First-principles data

Calculations on Cd6SSe3Te2 (C2/m) with r²SCAN yield a crystal density of 6.769 g/cm3, a mean distance to the closest neighbouring atom of 2.799 Å, a unit-cell edge length a of 17.99 Å, a length of lattice vector b of 4.076 Å, a unit-cell parameter c of 8.234 Å and a β (conventional cell) of 103.0 °. With GGA-PBE, we obtain for LiMnAs (P4/nmm, tetragonal) a crystal density of 5.055 g/cm3, a mean distance to the closest neighbouring atom of 2.517 Å, a unit-cell edge length a of 3.737 Å, a unit-cell parameter c of 6.436 Å and an average nearest-neighbor distance at the 12-coordinate Mn site of 2.649 Å. When LiMnAs (LiMnP type, P4/nmm) is measured, the density is 4.02 g/cm³ (measured density). Calculations on Co4InBi (P-6m2) with r²SCAN yield a crystal density of 10.42 g/cm3, a mean distance to the closest neighbouring atom of 2.465 Å, a unit-cell edge length a of 4.393 Å, a unit-cell parameter c of 5.335 Å and an avg. 1NN shell distance (Co site) of 2.797 Å. With r²SCAN, we obtain for Be$_{4}$Se$_{3}$S$_{5}$ (P1, triclinic) a crystal density of 3.127 g/cm3, a mean distance to the closest neighbouring atom of 2.136 Å, a unit-cell edge length a of 3.587 Å, a length of lattice vector b of 7.093 Å, a unit-cell parameter c of 9.410 Å and an average nearest-neighbor distance at the 8-coordinate Be site of 2.749 Å.